Task: estimate the HISS result for tetragonal ordered AgCl0.75Br0.25 in I-42m (under uniaxial strain of +1.5% in the [001] direction, other dimensions fixed).
Answer: computed band gap 3.25 eV

Task: estimate the DD-RSH-CAM result for trigonal Cs3KMoO8W in P3m1.
Answer: computed band gap 8.93 eV

Q: What does HSE06+D3(BJ) give for Hf3S2SeTe3 in R3 (-1% biaxial strain in the (0001) plane)?
A: The computed band gap is 0.00 eV.

Q: What does SCAN+rVV10 give for LaIn in Imma?
A: The computed band gap is 0.00 eV.

Task: estimate the r²SCAN+D3(BJ)-ATM result for CsIrS2 in R3m.
Answer: computed band gap 1.59 eV

Q: What does HSEsol give for rhombohedral CCuNSe in R3m (at the lattice parameters of CuCNS)?
A: The computed band gap is 2.75 eV.

Q: What does PBEsol+DMFT give for tetragonal C2CoMg2Ni5 in I4/mmm?
A: The computed band gap is 0.00 eV.

Q: What does DFT-HSE06 give for orthorhombic Cu2S2Se2SiZn in Fmm2 (biaxially strained by -1% in the (001) plane)?
A: The computed band gap is 2.03 eV.

Task: estimate the TASK result for Sr2YAgSe4 in P2/m (at 8 GPa).
Answer: computed band gap 1.31 eV

Task: estimate the DFT-HSE06 result for hexagonal GaHf2N in P6_3/mmc.
Answer: computed band gap 0.00 eV

Q: What does DFT-r2SCAN give for tetragonal PtRhW in I4mm?
A: The computed band gap is 0.00 eV.

Task: estimate the DFT (LDA) result for chalcopyrite ZnGeP2 in I-42d (+1% biaxial strain in the (110) plane, other dimensions held).
Answer: computed band gap 1.04 eV
As measured, unstrained ZnGeP2 (chalcopyrite, I-42d) has a band gap of 2.2 eV (0 K, direct).